Simulation summary

Within r2SCAN meta-GGA, yttrium rhodium silicide (YRh₂Si) [Cmcm] is found to have a partial DOS of Y 4d states at E_F per eV and Y atom of 0.38, a partial DOS of Rh 4d states at E_F per eV and Rh atom of 0.33 and a partial DOS of Si 3p states at E_F per eV and Si atom of 0.26.

NaAlSbH [R-3m] was studied in r2SCAN shifted to the HSE06 gap, where its static refractive index n(0) equals 2.63, its clamped-ion dielectric permittivity ε(∞) equals 6.92, its n(589 nm) equals 2.95, its zero-frequency electronic birefringence Δn(0) equals 0.461, its Δn(589 nm) equals 0.671 and its photon energy hν at the 1 per micron onset of direct absorption equals 2.78 eV.

Within r2SCAN+rVV10, cesium iridium phosphide (CsIrP) [P4/nmm] is found to have a ħω_p (intraband, unscreened) of 2.76 eV, a lowest bare plasma energy over all polarisations of 1.04 eV, a solar-weighted absorptance of an optically thick sample of 67 %, a daylight transmission at 10 nm thickness of 57 %, a width of the hyperbolic region of 0.30 eV and a ⟨ε_2^inter⟩ (800–2500 nm) of 6.6.

ordered Ba₀.₅Ca₀.₅Mg [P4/mmm] was studied in r2SCAN meta-GGA, where its V_zz(Ba) equals -4.13 ×10²¹ V/m², its electric field gradient asymmetry η at the barium nucleus equals 0.00, its magnitude of the Ba quadrupole coupling constant equals 23.6 MHz, its frequency of the uppermost Ba NQR line equals 11.8 MHz, its V_zz(Ca) equals 1.02 ×10²¹ V/m² and its electric field gradient asymmetry η at the calcium nucleus equals 0.00.